Calculated properties

[r²SCAN+rVV10] GdTeI in Pmmn, No. 59: electric field gradient V_zz at I = -13.5 ×10²¹ V/m², η of the EFG at I = 0.22, size of the I NMR quadrupolar coupling C_Q = 224 MHz, highest ν_NQR(I) = 66.5 MHz
[r²SCAN] Ti2NbAs2 in P4/mbm, No. 127: electric field gradient V_zz at Ti = 2.88 ×10²¹ V/m², η of the EFG at Ti = 0.42, size of the Ti NMR quadrupolar coupling C_Q = 17.2 MHz, highest ν_NQR(Ti) = 3.63 MHz, electric field gradient V_zz at Nb = -4.59 ×10²¹ V/m², η of the EFG at Nb = 0.00
[r²SCAN+U] BaLaCoO4 in Cm, No. 8: electric field gradient V_zz at Ba = -1.37 ×10²¹ V/m², η of the EFG at Ba = 0.62, size of the Ba NMR quadrupolar coupling C_Q = 7.81 MHz, highest ν_NQR(Ba) = 4.15 MHz, electric field gradient V_zz at La = -10.6 ×10²¹ V/m², η of the EFG at La = 0.09
[r²SCAN] InCrZrS3 in Cmcm, No. 63: electric field gradient V_zz at In = 8.70 ×10²¹ V/m², η of the EFG at In = 0.53, size of the In NMR quadrupolar coupling C_Q = 162 MHz, highest ν_NQR(In) = 26.4 MHz, electric field gradient V_zz at Cr = -1.81 ×10²¹ V/m², η of the EFG at Cr = 0.41
[r²SCAN+rVV10] Ba3SbP in Cmmm: electric field gradient V_zz at P = -1.71 ×10²¹ V/m², η of the EFG at P = 0.25
[r²SCAN] Cu2AgZn in Cmcm, No. 63: electric field gradient V_zz at Zn = 0.60 ×10²¹ V/m², η of the EFG at Zn = 0.71, size of the Zn NMR quadrupolar coupling C_Q = 1.78 MHz, highest ν_NQR(Zn) = 0.494 MHz
[r²SCAN+rVV10] In7AlP8 in F-43m: electric field gradient V_zz at Al = 0.00 ×10²¹ V/m²
[r²SCAN] Sr4Rh2Zn3 in C2/m: electric field gradient V_zz at Rh = 8.47 ×10²¹ V/m², η of the EFG at Rh = 0.71
[r²SCAN] BaSr2Au in R3m: electric field gradient V_zz at Ba = -1.21 ×10²¹ V/m², η of the EFG at Ba = 0.00, size of the Ba NMR quadrupolar coupling C_Q = 6.93 MHz, highest ν_NQR(Ba) = 3.46 MHz
[r²SCAN] TaPdGe in Pnma: electric field gradient V_zz at Ta = -5.84 ×10²¹ V/m², η of the EFG at Ta = 0.26, size of the Ta NMR quadrupolar coupling C_Q = 448 MHz, highest ν_NQR(Ta) = 95.2 MHz, electric field gradient V_zz at Pd = -2.01 ×10²¹ V/m², η of the EFG at Pd = 0.48
[r²SCAN+U] Na2CeYF8 in I-4m2, No. 119: electric field gradient V_zz at Y = -0.36 ×10²¹ V/m², η of the EFG at Y = 0.00, electric field gradient V_zz at F = 2.01 ×10²¹ V/m², η of the EFG at F = 0.52
[r²SCAN] ScZr2As2 in P4/mbm, No. 127: electric field gradient V_zz at Sc = -3.23 ×10²¹ V/m², η of the EFG at Sc = 0.00, size of the Sc NMR quadrupolar coupling C_Q = 17.2 MHz, highest ν_NQR(Sc) = 3.68 MHz, electric field gradient V_zz at Zr = -6.27 ×10²¹ V/m², η of the EFG at Zr = 0.04
[r²SCAN] Ni2RhGa3 in P4/mmm, No. 123: electric field gradient V_zz at Ni = -1.19 ×10²¹ V/m², η of the EFG at Ni = 0.00, size of the Ni NMR quadrupolar coupling C_Q = 4.66 MHz, highest ν_NQR(Ni) = 2.33 MHz, electric field gradient V_zz at Rh = 2.69 ×10²¹ V/m², η of the EFG at Rh = 0.00
[r²SCAN+rVV10] Ag3BiSe3 in R-3, No. 148: electric field gradient V_zz at Se = -7.95 ×10²¹ V/m², η of the EFG at Se = 0.22
[r²SCAN] La6Ga11TaO28 in C2, No. 5: electric field gradient V_zz at Ta = -12.8 ×10²¹ V/m², η of the EFG at Ta = 0.18, size of the Ta NMR quadrupolar coupling C_Q = 981 MHz, highest ν_NQR(Ta) = 210 MHz
[r²SCAN] Zr2Ir5AlB2 in P4/mbm, No. 127: electric field gradient V_zz at Zr = 4.46 ×10²¹ V/m², η of the EFG at Zr = 0.02, size of the Zr NMR quadrupolar coupling C_Q = 19.0 MHz, highest ν_NQR(Zr) = 5.69 MHz, electric field gradient V_zz at Al = 0.62 ×10²¹ V/m², η of the EFG at Al = 0.00
[r²SCAN] Cu2GeSe3 in P31m, No. 157: electric field gradient V_zz at Ge = -5.21 ×10²¹ V/m², η of the EFG at Ge = 0.00, size of the Ge NMR quadrupolar coupling C_Q = 24.7 MHz, highest ν_NQR(Ge) = 4.12 MHz
[r²SCAN] CdSbO2I in P2_1/m, No. 11: electric field gradient V_zz at I = 22.1 ×10²¹ V/m², η of the EFG at I = 0.20, size of the I NMR quadrupolar coupling C_Q = 368 MHz, highest ν_NQR(I) = 109 MHz
[r²SCAN+rVV10] Ag2HgSnSe4 in Pmn2_1, No. 31: electric field gradient V_zz at Ag = -4.34 ×10²¹ V/m², η of the EFG at Ag = 0.68, electric field gradient V_zz at Sn = 2.05 ×10²¹ V/m², η of the EFG at Sn = 0.77
[r²SCAN] Cu2Se3 in Fdd2, No. 43: electric field gradient V_zz at Cu = -2.15 ×10²¹ V/m², η of the EFG at Cu = 0.64, size of the Cu NMR quadrupolar coupling C_Q = 11.4 MHz, highest ν_NQR(Cu) = 6.09 MHz
[r²SCAN] Sr2CuGe2 in C2/m, No. 12: electric field gradient V_zz at Cu = 7.74 ×10²¹ V/m², η of the EFG at Cu = 0.22, size of the Cu NMR quadrupolar coupling C_Q = 41.2 MHz, highest ν_NQR(Cu) = 20.8 MHz
[r²SCAN+U] Ce2SCl4 in C2/c: electric field gradient V_zz at S = 1.39 ×10²¹ V/m², η of the EFG at S = 0.43, size of the S NMR quadrupolar coupling C_Q = 2.33 MHz, highest ν_NQR(S) = 1.20 MHz
[r²SCAN] Hf6GaAs2 in P-62m: electric field gradient V_zz at Ga = -7.38 ×10²¹ V/m², η of the EFG at Ga = 0.00, size of the Ga NMR quadrupolar coupling C_Q = 30.5 MHz, highest ν_NQR(Ga) = 15.2 MHz, electric field gradient V_zz at As = 1.56 ×10²¹ V/m², η of the EFG at As = 0.00
[r²SCAN+rVV10] CsSc2Cl7 in P2_1/m, No. 11: electric field gradient V_zz at Cs = -2.01 ×10²¹ V/m², η of the EFG at Cs = 0.41, size of the Cs NMR quadrupolar coupling C_Q = 0.167 MHz, highest ν_NQR(Cs) = 0.035 MHz, electric field gradient V_zz at Sc = -2.60 ×10²¹ V/m², η of the EFG at Sc = 0.38
[r²SCAN+U] YNiO3 in R-3c: electric field gradient V_zz at O = 10.6 ×10²¹ V/m², η of the EFG at O = 0.08, size of the O NMR quadrupolar coupling C_Q = 6.58 MHz, highest ν_NQR(O) = 1.97 MHz
[r²SCAN] EuIrIn4 in Cmcm: electric field gradient V_zz at Eu = 10.5 ×10²¹ V/m², η of the EFG at Eu = 0.11, size of the Eu NMR quadrupolar coupling C_Q = 230 MHz, highest ν_NQR(Eu) = 68.7 MHz
[r²SCAN] BaCN2 in R-3m, No. 166: electric field gradient V_zz at N = 1.17 ×10²¹ V/m², η of the EFG at N = 0.00, size of the N NMR quadrupolar coupling C_Q = 0.577 MHz, highest ν_NQR(N) = 0.433 MHz
[r²SCAN] ZrAuSn2 in P4/nmm, No. 129: electric field gradient V_zz at Zr = -1.83 ×10²¹ V/m², η of the EFG at Zr = 0.00, size of the Zr NMR quadrupolar coupling C_Q = 7.80 MHz, highest ν_NQR(Zr) = 2.34 MHz
[r²SCAN] Mg3Rh5Si2 in P4/mbm, No. 127: electric field gradient V_zz at Si = -1.51 ×10²¹ V/m², η of the EFG at Si = 0.99
[r²SCAN+rVV10] CdNpI6 in P-31m: electric field gradient V_zz at Cd = -1.44 ×10²¹ V/m², η of the EFG at Cd = 0.02, electric field gradient V_zz at I = -23.6 ×10²¹ V/m², η of the EFG at I = 0.75, size of the I NMR quadrupolar coupling C_Q = 393 MHz, highest ν_NQR(I) = 108 MHz
[r²SCAN] GdRh2Si2 in I4/mmm, No. 139: electric field gradient V_zz at Gd = -6.53 ×10²¹ V/m², η of the EFG at Gd = 0.00, size of the Gd NMR quadrupolar coupling C_Q = 201 MHz, highest ν_NQR(Gd) = 100 MHz, electric field gradient V_zz at Rh = -1.62 ×10²¹ V/m², η of the EFG at Rh = 0.00
[r²SCAN+rVV10] K4NdAc3S8 in R-3m, No. 166: electric field gradient V_zz at Ac = 14.3 ×10²¹ V/m², η of the EFG at Ac = 0.25